Ni2InSb in Pmn21, (010) surface, 6.1 Å film | vdW-DF | surface energy: 0.77 J m-2
MnFeTi2O6 in #146 | DFT (PBEsol) | electronic density of states near the Fermi level (within about 0.4 eV): 0.379 states/eV per atom | spin polarization ratio near the Fermi energy: 73.19 % | maximum local spin moment: 3.535 Bohr magnetons